Computed values

compound & space group & case & theory & result \\
\hline
rhombohedral InSe & - & ε$_{biax}$ = +2.4% in the (0001) plane, all other strains zero & rev-vdW-DF2 & lowest zone-centre optic mode frequency (negative when imaginary) 37.38 cm^-1 \\
Al$_3$CuTa$_4$ & P3m1 & - & SevenNet-l3i5 (machine-learned potential) & lowest zone-centre optic mode frequency (negative when imaginary) 25.60 cm^-1 \\
NaHgSbTe4 & I-4 & - & HSE & lowest zone-centre optic mode frequency (negative when imaginary) 20.10 cm^-1 \\
BeCN$_2$ & I$\bar{4}$m2 & - & GGA-PBEsol & lowest zone-centre optic mode frequency (negative when imaginary) 359.6 cm^-1; mean clamped-ion dielectric constant 3.734; orientationally averaged refractive index in the long-wavelength limit 1.932; birefringence (n$_e$ − n$_o$) 0.711 \\
Hf2Cr3Mn & R-3m & +2.4% uniaxial strain along [11-20] & r²SCAN & lowest zone-centre optic mode frequency (negative when imaginary) 156.1 cm^-1 \\
Ba$_2$H$_3$Br & P$\bar{3}$m1 & - & BLYP & lowest zone-centre optic mode frequency (negative when imaginary) 62.47 cm^-1; mean clamped-ion dielectric constant 3.907; orientationally averaged refractive index in the long-wavelength limit 1.977; birefringence (n$_e$ − n$_o$) -0.097 \\
SnCdNaCsS$_4$ & I$\bar{4}$ & - & HSE & lowest zone-centre optic mode frequency (negative when imaginary) 54.34 cm^-1 \\
Pt$_2$BaB$_2$C & I4/mmm & - & PET-OMat-S (machine-learned potential) & lowest zone-centre optic mode frequency (negative when imaginary) 91.92 cm^-1 \\
AsTe$_2$ & C2/m & [001], [010] shear strain component = +3% & DFT-LDA & lowest zone-centre optic mode frequency (negative when imaginary) 46.82 cm^-1 \\
Mo$_3$WTa$_2$ & P4/mmm & - & GGA-PBEsol & lowest zone-centre optic mode frequency (negative when imaginary) 84.54 cm^-1; ρ$_{ab}$ (phonon-limited, 300 K) 4.150 μΩ·cm; phonon-induced electrical resistivity in the c direction at 300 K 4.779 μΩ·cm; EPC constant λ 0.222; mean free path of electrons at 300 K 20.28 nm \\
CdMgRb$_2$F$_6$ & Fm$\bar{3}$m & (001) in-plane biaxial strain of +1.5% & r²SCAN & lowest zone-centre optic mode frequency (negative when imaginary) 80.91 cm^-1; mean clamped-ion dielectric constant 2.205; orientationally averaged refractive index in the long-wavelength limit 1.485; birefringence (n$_e$ − n$_o$) -0.002 \\
Mg$_2$Ba$_2$SeS$_3$ & Pmm2 & +2% axial strain in the [001] direction & r²SCAN & lowest zone-centre optic mode frequency (negative when imaginary) 47.99 cm^-1; mean clamped-ion dielectric constant 4.697; orientationally averaged refractive index in the long-wavelength limit 2.167 \\